Calculated properties

Calculations on a surface Hf atom (bonded to 6 O, and to N of the adsorbate; 1.5 Å below the adsorbate-free surface's top heavy atom) beside the adsorbed product of the step O-H* + O-Hf(NEt2)3* → (O)2Hf(NEt2)2* + HNEt2 (earlier: Hf(NEt2)4 binds at O-H and loses NEt2 as HNEt2) on hydroxylated m-HfO2(-111) with terminal and bridging OH coverages of 2.3 and 2.3 nm⁻² (θ = 0.76 nm⁻²) with r2SCAN ΔSCF on r2SCAN+rVV10 geometries (remark: its lab check passed, but had no case like this; its calibration, in a metal, may not carry over; the product may have lower forms; less sure for a transition metal in a compound) yield a core-level Hf 4f7/2 binding energy (from the vacuum level of the adsorbate-free surface, calibrated to one measured line) of 21.16 eV.